N dangling bond, backed by two Si, with its N atom replaced by Se, near the Si(001)/Si2N2O interface, a-Si2N2O side of interface 1, d = 0.4 Å by r2SCAN (remark: one site in one model; one charge is only metastable; the same calculation in HSE06 missed its lab check) -> E(+1/0) − EV, with EV of Si -0.38 eV
alpha-quartz GeO2 [P3121], hydrogen interstitial defect complexed with aluminum incorporated on the germanium sublattice, charge 0, C1 symmetry, local vibrational mode: the 3rd highest of 6, in a phonon gap by PBEsol at r2SCAN's lattice (remark: its lab check passed, but had no case like this) -> harmonic frequency 692 cm-1
rutile SnO2, antimony incorporated on the tin sublattice complexed with nitrogen incorporated on the oxygen sublattice, charge +1, spin 1/2, about Cs symmetry, nucleus: Sn with 5 O at 2.02 to 2.07 Å and 1 N at 2.14 Å, 2.14 Å from the atom with the most spin by HSE06 (remark: the isotropic part lacks core polarization) -> tin-119 hyperfine tensor eigenvalue with the smallest absolute value 229 MHz, intermediate-magnitude principal component of the tin-119 hyperfine interaction 230 MHz, A(¹¹⁹Sn) principal value (largest in magnitude) 255 MHz
GaN, manganese incorporated on the gallium sublattice complexed with beryllium incorporated on the gallium sublattice, charge +1, Cs symmetry, local vibrational mode: the 3rd highest of 3 found about its light atoms, in a phonon gap by HSE06 at r2SCAN's lattice (remark: its lab check passed, but had no case like this) -> harmonic frequency 430 cm-1
o-phase Hf0.5Zr0.5O2(100) on an amorphous SiO2 layer, O atom (bonded to 2 Si at 1.62 to 1.63 Å with an angle of 143°; 5.2 Å from the defect's centre; 4.5 Å into the amorphous SiO2 from the other interface) at an O vacancy (charge 0; 4.6 Å into the amorphous SiO2 from the interface) in a stack by HSE06 ΔSCF (remark: atoms' shifts narrowly missed their lab check; one small model of the interface; the alloy is an ordered stand-in) -> O 1s core-level shift (CLS) referenced to the same atom in the defect-free cell -0.03 eV
monoclinic ZrO2 [P21/c], chlorine incorporated on the oxygen sublattice complexed with aluminum incorporated on the zirconium sublattice, charge -1, spin 1/2, on the O site with 3 Zr at a mean 2.09 Å, about C1 symmetry, nucleus: Al with 5 O at 1.82 to 2.03 Å and 1 Cl at 2.33 Å, part of the defect, 4.64 Å from the atom with the most spin by DD-PBE0 on HSE06 geometries -> Voronoi spin population of the atom 0.000 electrons
SiO2/Si(001) interface at a compressive biaxial strain of 1.5%, Si atom (bonded to 3 Si at 2.34 to 2.37 Å; 2.2 Å from the defect's centre; 3.3 Å into the Si from the interface) at a Si vacancy (charge 0; 2.1 Å into the Si from the interface) in a stack by PBEsol ΔSCF on HSE06 geometries (remark: atoms' shifts narrowly missed their lab check; one small model of the interface; the frozen core made Si's shifts 12% too large in test molecules) -> Si 2p core-level shift (CLS) referenced to the same atom in the defect-free cell -0.89 eV, initial-state contribution to the Si 2p core-level shift relative to the same atom without the defect -0.81 eV, core-hole screening contribution to the Si 2p shift with respect to the same atom in the absence of the defect -0.08 eV
interstitial hydrogen near the interface between amorphous La2O3 and the underlying amorphous SiO2, at a depth of 1.6 Å in amorphous La2O3 from interface 2, bonded to 1 La + 1 O for q = +1 and to 4 La for q = -1 by TASK (remark: one site in one model; a metastable level in HSE06; the H stays a proton, with its electrons on the stack's own atoms; the same calculation in HSE06 missed its lab check) -> ε(+1/0) − E_VBM, a-La2O3 3.90 eV
β-Si3N4(0001) with surface densities of 6.0 nm⁻² for NH2 and 6.0 nm⁻² for NH, band of the antisymmetric N-H stretch of weakly hydrogen-bonded NH2 bonded to Hf and Si (one mode per cell) at the reacting site after the step N-Hf(NH2)(NEtMe)2* + NH3 → N-Hf(NH2)2(NEtMe)* + HNEtMe (earlier: Hf(NEtMe)4 binds at N-H and loses NEtMe as HNEtMe, then NH3 replaces the grafted group's NEtMe with NH2, releasing HNEtMe), 1.5 nm² supercell by r2SCAN+rVV10 (remark: such values missed their lab check in r2SCAN+rVV10; the product may have lower forms) -> harmonic vibrational frequency 3536 cm-1, harmonic wavenumber ν̃ of the deuterated analogue (D instead of H) 2601 cm-1
amorphous 1:3:6 indium-gallium-zinc oxide, O atom (bonded to 2 Ga and 2 Zn at 1.88 to 2.13 Å), quenched structure 6, no defects by r2SCAN with semicore states (remark: such values missed their lab check; a learned potential made the glass) -> C_Q (e²qQ/h) of ¹⁷O -4.03 MHz
amorphous InGaZnO4, one Kr atom, at one cell's bottleneck, in a ring of 3 In, 3 Zn and 6 O atoms, centred 2.04 Å from the nearest atom of the undisturbed glass, closest contact Kr to O 2.64 Å by r2SCAN on r2SCAN+rVV10 geometries (remark: not checked against measurements; a learned potential made the glass; bonds of the glass change; a lower path may be missing) -> activation energy of permeability (peak of the lowest-barrier path across the glass, gas-phase reference) 5.11 eV, migration barrier from the lowest-energy site to the highest saddle point on the most favorable path through the glass 3.01 eV
clean Ge(100)-p(2×2) with buckled dimers, surface Ge atom (bonded to H and 3 Ge; 0.4 Å below the adsorbate-free surface's top heavy atom) beside the adsorbed product of the step H2S → SH* + H* (H2S dissociates at a bond to H), coverage 0.78 × 10¹⁴ cm⁻² by r2SCAN on r2SCAN+rVV10 geometries (remark: the product may have lower forms) -> atoms-in-molecules (AIM) charge on Ge in the ground state 0.32 e, Bader charge on Ge in the core-hole state, including the charge of the hole 0.02 e
CH3F precursor or reactant on an unpassivated monoclinic HfO2(-111) surface, adsorbed as the whole molecule, 0.76 per square nanometre by HSE06-D3//r2SCAN+rVV10 (remark: not checked against measurements) -> adsorption energy (negative if bound) -0.70 eV
α-Bi2Se3, carbon incorporated on the bismuth sublattice by DD-RSH-CAM + a hydrogenic model with r2SCAN's band mass (remark: spin-orbit coupling matters here, and is left out; this method missed its lab check) -> (+/0) donor level above the valence band 0.75 eV, (+/0) donor level below the conduction band 0.00 eV
hydrogenated amorphous silicon (a-Si:H) containing 10% hydrogen (H12Si108 supercell), reaction Si-H + HBr → Si-Br + H2 of one molecule with one Si-H bond, scissile Si–H bond of 1.49 Å, picked for low TS energy, attacked Si bound to H at 1.49 Å and Si at 2.37, 2.42, 2.48 Å, leaving H bound to 1 Si by rev-vdW-DF2 on r2SCAN+rVV10 geometries (remark: barely checked against measurements; a learned potential made the glass; other bonds change too; probably about 0.2 eV too low, to judge by coupled cluster on molecules; the highest of 3 saddles; a higher saddle may lie on the way; the gap nearly closes, so one determinant may be unreliable) -> barrier to reaction from the molecule's energetically most favourable state beside the bond 0.14 eV
interstitial C at the coincidence interface of Al-terminated θ-CuAl2(001) with N-terminated WC-type TaN(0001), one solute atom per 1.08 nm², matched at 3:15 surface cells, rotated by 15°, TaN strained by 0.1% and -3.7% by PBEsol (remark: the same calculation in r2SCAN missed its lab check; an idealized interface, with no sites tried inside the TaN; the fracture surfaces are metastable; the conductor would break within itself first) -> Rice-Wang change in work of separation per solute atom, solute on the CuAl2 fracture surface (negative if embrittling) -0.55 eV
a shorted capacitor of polar (Pca21) ZrO2 (001) between Ti-ended TiN(111) electrodes, 8 cation planes thick, rock-salt TiN strained to fit the film, abrupt single-domain model, polarization counted from cubic fluorite, with 1/2 N added for each outermost cation at its top interface, polarized away from the top interface by RPBE on r2SCAN+rVV10 geometries (remark: the same calculation in HSE06 missed its lab check; a band edge is near the Fermi level in r2SCAN+rVV10, so carriers may spill into the film; electrons in the film probably pin an interface's barrier) -> Schottky barrier for electrons ΦBn (P away from the contact) 0.82 eV, electron Schottky barrier height with polarization pointing toward the interface 0.22 eV, p-type SBH (polarization away from the interface) 3.14 eV, Schottky barrier for holes ΦBp (P toward the contact) 3.74 eV
Ti [P63/mmc], Ru on Ti's site by PBEsol on r2SCAN geometries (remark: not checked against measurements) -> E_sol(Ru) vs. bulk Ru -0.38 eV
ZrHfO4 [Pc], titanium incorporated on the hafnium sublattice complexed with aluminum incorporated on the zirconium sublattice, ordered alloy, lowest-energy configuration for each charge state by HSE06 (remark: the supercell may bias an open shell's anisotropy; a doubtful electronic state; not checked against measurements) -> change in defect formation energy at +1.5% volumetric strain under hydrostatic deformation, charge state -2, Fermi level at the VBM 1 meV, formation enthalpy change of the defect in charge state -2 with -2% equibiaxial strain in the (001) plane, Fermi energy at the valence-band edge -221 meV, formation enthalpy change of the defect in charge state -2 with +2% equibiaxial strain in the (001) plane, Fermi energy at the valence-band edge -56 meV, formation energy change ΔE_form at the VBM for defect charge -2 (uniaxial stress ∥ [100], -1% strain) 0 meV, formation energy change ΔE_form at the VBM for defect charge -2 (uniaxial stress ∥ [100], +1% strain) -30 meV
Al3Os2 [I4/mmm], unsupported 1.88-nm-thick nanosheet with (101) faces, made, 31-atomic-layer slab with two Al-terminated surfaces, each cleaved 0.59 Å above the underlying Al layer by RPBE on rescaled r2SCAN geometries (remark: functionals differ widely on its moments) -> density of states at the Fermi level 0.459 states/(eV atom)
α-cristobalite SiO2(101) with 4.9 single silanols per nm², reaction O-H* + LaCp3 → O-La(C5H5)2* + CpH (first ligand exchange), 1.63 nm² cell by r2SCAN+rVV10 (remark: this method missed its lab check on barriers) -> intrinsic activation energy (adsorbed state to transition state) 0.72 eV, energy of the transition state with respect to the infinitely separated reactants -0.90 eV, Ea,rev (from adsorbed products) 0.44 eV
Gd-doped, O-deficient tetragonal ZrO2 (P42/nmc) with Gd on 12.5% of cation sites and compensating vacancies on 3.12% of O sites, coherent with the (001) plane of the polar phase at +2% biaxial strain, in its own most stable orientation, one SQS supercell (Zr28Gd4O62) by LDA (remark: not checked against measurements; the tetragonal cell is distorted, and is tetragonal only on average) -> average ion-clamped dielectric constant ε∞ 5.23
amorphous HfO2 film on amorphous InGa3Zn2O8, O atom (bonded to 1 Ga at 1.96 Å, 1 Hf at 2.02 Å and 2 Zn at 2.11 to 2.14 Å; 5.0 Å from the defect's centre; 0.3 Å into the amorphous InGa3Zn2O8 from the interface) at an O vacancy (charge +2; 1.1 Å into the amorphous HfO2 from the interface) in a stack by HSE06 ΔSCF (remark: atoms' shifts narrowly missed their lab check; one small model of the interface; includes a wider rearrangement of the stack) -> ΔEB(O 1s) referenced to the average line position inside the a-InGa3Zn2O8 layer without the defect 0.63 eV
amorphous HfOF2 model, reaction Hf* + 4 F* + 2 PMe3(g) → Hf vacancy + HfF4(PMe3)2(g) at a top Hf atom (originally bonded to 6 F), surface unit cell of 1.39 nm² by rev-vdW-DF2//r2SCAN+rVV10 (remark: not checked against measurements; one site of one small amorphous model) -> ΔE_overall per atom removed 0.75 eV